formula & space group & functional & result \\
\hline
Mg6GaSn & Amm2 & DFT (r2SCAN) & occupation n_4s per Ga atom 1.7; mean energy of the filled gallium 4s states measured from the Fermi level -5.75 eV; occupation n_4p per Ga atom 3.1; mean energy of the filled gallium 4p states measured from the Fermi level -2.78 eV; occupation n_5s per Sn atom 1.8; mean energy of the filled tin 5s states measured from the Fermi level -7.41 eV \\
CaMg3Cu2 & P6/mmm & DFT (r2SCAN) & occupation n_3d per Cu atom 9.9; mean energy of the filled copper 3d states measured from the Fermi level -2.98 eV \\
Co$_{2}$Ni$_{5}$Pt$_{2}$ & C2/m, no. 12 & DFT (r2SCAN) & occupation n_3d per Co atom 7.7; mean energy of the filled cobalt 3d states measured from the Fermi level -2.93 eV; occupation n_3d per Ni atom 8.8; mean energy of the filled nickel 3d states measured from the Fermi level -2.28 eV; occupation n_5d per Pt atom 9.0; mean energy of the filled platinum 5d states measured from the Fermi level -4.07 eV \\
Fe$_{2}$RhPt$_{6}$ & C2/m, no. 12 & DFT (r2SCAN) & occupation n_3d per Fe atom 6.4; mean energy of the filled iron 3d states measured from the Fermi level -3.77 eV; occupation n_4d per Rh atom 8.3; mean energy of the filled rhodium 4d states measured from the Fermi level -2.75 eV; occupation n_5d per Pt atom 9.0; mean energy of the filled platinum 5d states measured from the Fermi level -3.59 eV \\
AcHBrCl & R3m, no. 160 & r2SCAN+rVV10 & occupation n_6d per Ac atom 1.7; occupation n_5f per Ac atom 0.4; barycentre of the filled part of the Ac 5f band referenced to the valence band edge E$_{v}$ -1.01 eV; occupation n_1s per H atom 1.1; barycentre of the filled part of the H 1s band referenced to the valence band edge E$_{v}$ -0.56 eV; occupation n_4p per Br atom 5.3 \\
Pd8AsP2 & C2/m & DFT (r2SCAN) & occupation n_4d per Pd atom 9.2; mean energy of the filled palladium 4d states measured from the Fermi level -3.29 eV; occupation n_4s per As atom 1.6; mean energy of the filled arsenic 4s states measured from the Fermi level -12.16 eV; occupation n_4p per As atom 3.5; mean energy of the filled arsenic 4p states measured from the Fermi level -4.81 eV \\
RbLuZnTe$_{2}$S & Cmcm, no. 63 & r2SCAN+rVV10 & occupation n_4p per Rb atom 6.0; barycentre of the filled part of the Rb 4p band referenced to the valence band edge E$_{v}$ -11.25 eV; occupation n_5d per Lu atom 2.0; occupation n_4f per Lu atom 14; barycentre of the filled part of the Lu 4f band referenced to the valence band edge E$_{v}$ -4.94 eV; occupation n_3d per Zn atom 10 \\
VIrGa & P-62m, no. 189 & DFT (r2SCAN) & occupation n_4p per Ga atom 2.5; mean energy of the filled gallium 4p states measured from the Fermi level -4.10 eV \\
Ba$_{5}$Ta$_{4}$O$_{15}$ & P-3m1, no. 164 & DFT (r2SCAN) & occupation n_5p per Ba atom 5.9; barycentre of the filled part of the Ba 5p band referenced to the valence band edge E$_{v}$ -10.20 eV; occupation n_5d per Ta atom 2.5; barycentre of the filled part of the Ta 5d band referenced to the valence band edge E$_{v}$ -3.20 eV; occupation n_2p per O atom 5.1; barycentre of the filled part of the O 2p band referenced to the valence band edge E$_{v}$ -1.90 eV \\
C$_{8}$H$_{14}$AgNO$_{5}$S & P-1, no. 2 & r2SCAN+rVV10 & occupation n_4d per Ag atom 9.9; barycentre of the filled part of the Ag 4d band referenced to the valence band edge E$_{v}$ -2.07 eV; occupation n_2p per C atom 2.9; barycentre of the filled part of the C 2p band referenced to the valence band edge E$_{v}$ -5.12 eV; occupation n_2p per O atom 4.9; barycentre of the filled part of the O 2p band referenced to the valence band edge E$_{v}$ -4.50 eV \\
La$_{2}$MgCo$_{9}$ & R3m, no. 160 & DFT (r2SCAN) & occupation n_5d per La atom 2.8; mean energy of the filled lanthanum 5d states measured from the Fermi level -2.77 eV; occupation n_4f per La atom 0.2; mean energy of the filled lanthanum 4f states measured from the Fermi level -1.84 eV; occupation n_3d per Co atom 7.8; mean energy of the filled cobalt 3d states measured from the Fermi level -2.50 eV \\
Cu$_{8}$ZnGe$_{2}$ & Immm, no. 71 & DFT (r2SCAN) & occupation n_3d per Cu atom 9.8; mean energy of the filled copper 3d states measured from the Fermi level -3.35 eV; occupation n_3d per Zn atom 10; mean energy of the filled zinc 3d states measured from the Fermi level -7.65 eV; occupation n_4s per Ge atom 1.6; mean energy of the filled germanium 4s states measured from the Fermi level -9.35 eV \\
C$_{14}$H$_{9}$F$_{5}$N$_{2}$O$_{2}$ & P2$_{1}$, no. 4 & r2SCAN+rVV10 & occupation n_2p per N atom 4.1; barycentre of the filled part of the N 2p band referenced to the valence band edge E$_{v}$ -4.89 eV; occupation n_2p per F atom 5.2; barycentre of the filled part of the F 2p band referenced to the valence band edge E$_{v}$ -6.10 eV \\
Cr$_{3}$(P$_{2}$O$_{7}$)$_{2}$ & P-1, no. 2 & r2SCAN+U & occupation n_3d per Cr atom 4.1; barycentre of the filled part of the Cr 3d band referenced to the valence band edge E$_{v}$ -3.31 eV; occupation n_3p per P atom 1.0; barycentre of the filled part of the P 3p band referenced to the valence band edge E$_{v}$ -7.61 eV; occupation n_2p per O atom 4.9; barycentre of the filled part of the O 2p band referenced to the valence band edge E$_{v}$ -5.44 eV \\
CaMoO$_{3}$ & C2/c, no. 15 & r2SCAN+U & occupation n_4d per Mo atom 3.8; barycentre of the filled part of the Mo 4d band referenced to the valence band edge E$_{v}$ -4.10 eV; occupation n_2p per O atom 5.1; barycentre of the filled part of the O 2p band referenced to the valence band edge E$_{v}$ -4.14 eV \\
BaAu$_{2}$InSe$_{4}$ & I222, no. 23 & r2SCAN+rVV10 & occupation n_5p per Ba atom 6.0; mean energy of the filled barium 5p states measured from the Fermi level -12.52 eV; occupation n_5d per Au atom 9.6; mean energy of the filled gold 5d states measured from the Fermi level -3.59 eV; occupation n_5s per In atom 1.0; mean energy of the filled indium 5s states measured from the Fermi level -6.23 eV \\
HfIrPdZn & F-43m & DFT (r2SCAN) & occupation n_5d per Hf atom 3.0; mean energy of the filled hafnium 5d states measured from the Fermi level -3.41 eV; occupation n_5d per Ir atom 8.2; mean energy of the filled iridium 5d states measured from the Fermi level -2.97 eV; occupation n_4d per Pd atom 9.3; mean energy of the filled palladium 4d states measured from the Fermi level -3.89 eV \\
Bi4V2O11 & P2/c & DFT (r2SCAN) & occupation n_2p per O atom 4.9; barycentre of the filled part of the O 2p band referenced to the valence band edge E$_{v}$ -2.69 eV \\
TlAg$_{3}$Cl$_{2}$F$_{6}$ & C2/m, no. 12 & DFT (r2SCAN) & occupation n_3p per Cl atom 5.4; barycentre of the filled part of the Cl 3p band referenced to the valence band edge E$_{v}$ -3.08 eV; occupation n_2p per F atom 5.6; barycentre of the filled part of the F 2p band referenced to the valence band edge E$_{v}$ -3.34 eV \\
Ti$_{3}$GeCN & P-3m1, no. 164 & DFT (r2SCAN) & occupation n_2p per C atom 3.3; mean energy of the filled carbon 2p states measured from the Fermi level -3.56 eV; occupation n_2p per N atom 4.2; mean energy of the filled nitrogen 2p states measured from the Fermi level -5.55 eV \\
Bi2CrO6 & P42/mnm & DFT (r2SCAN) & occupation n_6s per Bi atom 1.3; mean energy of the filled bismuth 6s states measured from the Fermi level -9.61 eV; occupation n_6p per Bi atom 1.1; mean energy of the filled bismuth 6p states measured from the Fermi level -5.44 eV; occupation n_3d per Cr atom 4.0; mean energy of the filled chromium 3d states measured from the Fermi level -2.59 eV \\
uranium rhodium germanium (URhGe) & Pnma, no. 62 & DFT (r2SCAN) & occupation n_4s per Ge atom 1.2; mean energy of the filled germanium 4s states measured from the Fermi level -9.00 eV; occupation n_4p per Ge atom 2.6; mean energy of the filled germanium 4p states measured from the Fermi level -3.04 eV \\
La6Pd2O & P21/c & DFT (r2SCAN) & occupation n_5d per La atom 2.1; mean energy of the filled lanthanum 5d states measured from the Fermi level -1.44 eV; occupation n_4f per La atom 0.1; mean energy of the filled lanthanum 4f states measured from the Fermi level -1.80 eV; occupation n_4d per Pd atom 9.1; mean energy of the filled palladium 4d states measured from the Fermi level -3.55 eV \\
CaAgSn$_{2}$ & I4/mmm, no. 139 & DFT (r2SCAN) & occupation n_4d per Ag atom 9.8; mean energy of the filled silver 4d states measured from the Fermi level -5.18 eV; occupation n_5s per Sn atom 1.7; mean energy of the filled tin 5s states measured from the Fermi level -7.03 eV; occupation n_5p per Sn atom 3.0; mean energy of the filled tin 5p states measured from the Fermi level -2.60 eV \\